* CuSc5Se8 (space group F-43m): r2SCAN meta-GGA F_vib including zero-point energy at 50 K 29 meV atom⁻¹, F_vib including zero-point energy at 100 K 25 meV atom⁻¹, F_vib including zero-point energy at 200 K 5 meV atom⁻¹, F_vib including zero-point energy at 298 K -27 meV atom⁻¹, F_vib including zero-point energy at 600 K -166 meV atom⁻¹, F_vib including zero-point energy at 1000 K -409 meV atom⁻¹